Simulation summary

Ca2O6OsY in No. 14
functional: r2SCAN shifted to the HSE06 gap
index of refraction at 22° to the a-axis for a wavelength of 589 nm: 2.20
index of refraction for b-polarized light (589 nm): 2.22
n at 589 nm along the indicatrix axis 12° from the crystallographic c axis: 2.26

In2La8Pt in No. 12
functional: r2SCAN
DOS at the Fermi level (SOC included): 0.84 per eV per atom

Br8InPb2Pu in No. 10
functional: r2SCAN+rVV10
effective mass of holes in the b direction: 0.59 m_0
mh* at 4° from [101]: 1.6 m_0
mh* at 6° from [10−1]: 4.8 m_0

NiV2S6 in C2/m
functional: r2SCAN+rVV10
average net Bader charge per Ni atom: 0.51 e
average net Bader charge per V atom: 1.58 e
average net Bader charge per S atom: -0.61 e

CaPdGa3 in Cmcm
functional: r2SCAN
atomic volume: 19.0 Å3/atom

In2MgSrZn2 in No. 164
functional: r2SCAN
mean Bader basin volume V_Bader of Sr: 21.0 Å³
mean Bader basin volume V_Bader of Mg: 7.4 Å³
mean Bader basin volume V_Bader of Zn: 24.3 Å³
mean Bader basin volume V_Bader of In: 32.5 Å³

Ag2AlZr in No. 225
functional: r2SCAN
small-sphere absorption in water over the 400–700 nm range: 15 μm²/μm³
small-sphere absorption in water over the 700–1350 nm range: 7.0 μm²/μm³

AmCr2La3O12V2 in No. 3
functional: HSE06
theoretical smallest direct band-gap energy Eg,dir: 1.99 eV

Ca2Ga2H2O8Si in No. 121
functional: r2SCAN + spin-orbit coupling
spin-orbit-induced spin splitting in the valence band: 3 meV
conduction-electron spin splitting: 0.00 meV

In3Mg6Sr2 in No. 189
functional: r2SCAN
PDOS(EF) of strontium 4d orbitals per eV per atom of Sr: 0.62
PDOS(EF) of indium 5s orbitals per eV per atom of In: 0.032
PDOS(EF) of indium 5p orbitals per eV per atom of In: 0.97

CaGe2Zn2 in No. 139
functional: r2SCAN
absolute value of the nuclear quadrupole coupling constant of zinc: 6.48 MHz
highest Zn NQR frequency: 1.94 MHz
principal EFG component Vzz at the Ge site: 7.31 ×10²¹ V/m²
EFG asymmetry parameter η at the Ge site: 0.00
absolute value of the nuclear quadrupole coupling constant of germanium: 34.6 MHz
highest Ge NQR frequency: 5.77 MHz

NS2V6 in No. 12
functional: r2SCAN
shortest V–N bond length: 1.99 Å
shortest V–S bond length: 2.35 Å